Computed values

AgHgPS₂O₂ (space group C2, monoclinic); MACE-MPA-0 (machine-learned potential); compression modulus: 25 GPa
MnAl2HfO6 (space group R3); MACE-MPA-0 (machine-learned potential) (remark: not the ground state); compression modulus: 171 GPa
TlHBr2 (space group I4/mcm); r²SCAN; compression modulus: 17 GPa
Co4MnVS8 (space group R3m); PET-OMat-S (machine-learned potential); compression modulus: 94 GPa